O2Rb [C2/c], (010) surface, 9.0 Å thick film; PET-OMAD-S (machine-learned potential); surface energy 0.2 J/m2
LN-type O3SnZn, Re at the Zn position (ReZn), 1 in every 8 substituted; r2SCAN+rVV10; substitution energy 4.1 eV